Task: estimate the LDA (VWN) result for a free-standing 2D crystal of nickel diselenide (P-3m1, no. 164) (5-layer).
Answer: mean density of states in a window of roughly ±0.2 eV centred on EF 0.483 states/eV per atom

Q: What does SOGGA give for a (0001)-oriented surface of NiAu4Sn10 (R-3m, no. 166) (19.9 Å thin film)?
A: The mean density of states in a window of roughly ±0.2 eV centred on EF is 0.468 states/eV per atom.

Task: estimate the r2SCAN meta-GGA result for a (010)-oriented surface of Mg4La2PtCu (Amm2, no. 38) (10.8 Å thin film).
Answer: mean density of states in a window of roughly ±0.2 eV centred on EF 0.644 states/eV per atom

Q: What does DFT-LDA give for a (110) surface slab of ruthenium diboride (t ≈ 7 Å, outermost B atoms replaced with C)?
A: The mean density of states in a window of roughly ±0.2 eV centred on EF is 0.355 states/eV per atom.